Calculated properties

[PBEsol+DMFT] orthorhombic Ca2VO3 (No. 71), uniaxially strained by +0.8% along [010]: largest local d moment surviving at long times in the paramagnet = 2.929 μB, max. d-shell μ_inst = 3.000 μB
[PET-OMat-S (machine-learned potential)] rhombohedral AgGePSe (No. 160): volume = 24 Å^3/atom
[r²SCAN] tetragonal TiCu2Sn (No. 123), with the lattice vectors of TiCu2Ge: average DOS within approximately ±0.2 eV of the Fermi level = 0.602 states/eV per atom, average Fermi velocity = 3.613 10⁵ m/s, orientationally averaged unscreened plasma frequency = 4.462 eV, ωp (basal plane) = 4.735 eV, unscreened plasma frequency along c = 3.859 eV, ⟨ρλ⟩ (orientational average) = 11.44 10⁻¹⁶ Ω m²
[optB88-vdW] tetragonal ordered Zr1.5Hf0.5Cu (No. 123): average DOS within approximately ±0.2 eV of the Fermi level = 1.051 states/eV per atom
[PBEsol] trigonal PdAuIn2 (No. 164): bulk modulus K = 100 GPa
[LDA] tetragonal TiNi2Si2 (No. 139): lowest zone-center optical phonon frequency (negative if imaginary) = 182.8 1/cm
[r²SCAN] orthorhombic ZnTa2O6 (No. 44): low-frequency dielectric constant = 86 [experiment: ZnTa2O6 (Pbcn): static permittivity = 38 (ceramic, at microwave frequency)]
[LDA] Cs3Ag2AuCl6 (C2/m): volume = 43 Å^3/atom
[TASK] triclinic Na2LiInBr2Cl4 (No. 1), uniaxially strained by +0.8% along [100]: calculated VBM–CBM gap = 4.9 eV
[HSE06] Rb2MgSiS4 (I-42m): lowest zone-center optical phonon frequency (negative if imaginary) = 44.52 1/cm
[evGW0@r2SCAN] monoclinic Rb2H2S (No. 15), with the lattice vectors of K2H2S: calculated minimum direct band gap = 6.044 eV
[r²SCAN] TiVAl2 (P4/mmm): ΔEf = -0.4 eV atom⁻¹